We ran r²SCAN on an O atom (bonded to 1 In, 2 Ga and 1 Zn; 3.01 Å from the defect) at interstitial H (charge +1; as a hydroxyl; nearest metals Ga at 2.4 Å, Ga at 2.7 Å, Zn at 2.7 Å, Ga at 2.8 Å and Ga at 3.2 Å) in amorphous InGaZnO₄ (remark: not checked against measurements; a learned potential made the glass; includes a lasting rearrangement of the glass; without the cell's charged background, about 0.2 eV higher per unit of positive charge; with the core hole its sign may differ) and found that its O 1s XPS binding energy shift (initial-state approximation) referenced to the mean of all O sites in the defect-free film is 0.61 eV and its defect-induced initial-state shift in the O 1s binding energy of the same atom is 0.01 eV.